First-principles data

compound & space group & method & volume [Å³/atom] \\
\hline
Al₂OsCo & P4/mmm & PET-OMAD-S (machine-learned potential) & 12.5 \\